Simulation summary

Within r²SCAN with HSE06 band edges, a lithium/zinc telluride (001) Schottky contact (remark: this method failed a lab check: a barrier's change between two contacts on one III–V crystal; this method failed a lab check: a barrier's change between two nitrides or other such compounds on Si or Ge) is found to have an electron Schottky barrier of -0.0482 eV and a hole Schottky barrier of 2.01 eV.

yttrium orthosilicate (10$\bar{1}$) [C2/c] contacted by PtCoO$_{2}$(11$\bar{2}$0) [R$\bar{3}$m] was studied in r²SCAN+rVV10 with HSE06 band edges (remark: this method failed a lab check: a barrier's change between two metals on one substrate), where its electron Schottky barrier equals 3.07 eV and its hole Schottky barrier equals 3.49 eV.

CuNbO$_{3}$(110) [C2/m] contacted by platinum silicide (100) [Pnma] was studied in r²SCAN+rVV10 with HSE06 band edges (remark: this method failed a lab check: a barrier's change between two metals on one substrate), where its electron Schottky barrier equals 0.633 eV and its hole Schottky barrier equals 1.61 eV.

an Y$_{3}$Si$_{5}$/InGaAs$_{2}$(001) Schottky contact was studied in r²SCAN with HSE06 band edges (remark: this method failed a lab check: a barrier's change between two contacts on one III–V crystal; this method failed a lab check: a barrier's change between two nitrides or other such compounds on Si or Ge), where its electron Schottky barrier equals -0.361 eV and its hole Schottky barrier equals 0.880 eV.

indium oxide (100) [Ia$\bar{3}$] contacted by PtAl(100) [P2$_{1}$3], coincidence cell 2 was studied in r²SCAN+rVV10 with HSE06 band edges (remark: this method failed a lab check: a barrier's change between two metals on one substrate), where its electron Schottky barrier equals -0.146 eV and its hole Schottky barrier equals 2.75 eV.

Within r²SCAN+rVV10 with HSE06 band edges, R-3m Bi3Se4(0001) on R-3 CaSnF6(01-12) (remark: this method failed a lab check: a barrier's change between two metals on one substrate) is found to have an electron Schottky barrier of 1.61 eV and a hole Schottky barrier of 6.36 eV.

beryllium aluminate (010) [Pnma] contacted by carbon(0001) [P6$_{3}$/mmc] was studied in r²SCAN+rVV10 with HSE06 band edges (remark: this method failed a lab check: a barrier's change between two metals on one substrate), where its electron Schottky barrier equals 4.44 eV and its hole Schottky barrier equals 3.97 eV.

Within r²SCAN+rVV10 with HSE06 band edges, Pm-3m Sc3InN(100) on I-42m Cu2CdSnTe4(001) (remark: this method failed a lab check: a barrier's change between two metals on one substrate) is found to have an electron Schottky barrier of 0.478 eV and a hole Schottky barrier of 0.0343 eV.

zirconium oxysulfide (100) [P2$_{1}$3] contacted by iridium(100) [Fm$\bar{3}$m] was studied in r²SCAN+rVV10 with HSE06 band edges (remark: this method failed a lab check: a barrier's change between two metals on one substrate), where its electron Schottky barrier equals 1.20 eV and its hole Schottky barrier equals 2.28 eV.

magnesium aluminate (100) [Fd$\bar{3}$m] contacted by gold(100) [Fm$\bar{3}$m], coincidence cell 3 was studied in r²SCAN+rVV10 with HSE06 band edges (remark: this method failed a lab check: a barrier's change between two metals on one substrate), where its electron Schottky barrier equals 3.38 eV and its hole Schottky barrier equals 3.89 eV.

Within r²SCAN+rVV10 with HSE06 band edges, germanium telluride (110) [Fm$\bar{3}$m] contacted by YPt$_{2}$(110) [Fd$\bar{3}$m] (remark: this method failed a lab check: a barrier's change between two metals on one substrate) is found to have an electron Schottky barrier of 0.333 eV and a hole Schottky barrier of -0.0519 eV.

Within r²SCAN+rVV10 with HSE06 band edges, thorium oxyselenide (001) [P4/nmm] contacted by holmium monotelluride (100) [Fm$\bar{3}$m] (remark: this method failed a lab check: a barrier's change between two metals on one substrate; 4f levels left out) is found to have an electron Schottky barrier of -0.441 eV and a hole Schottky barrier of 1.75 eV.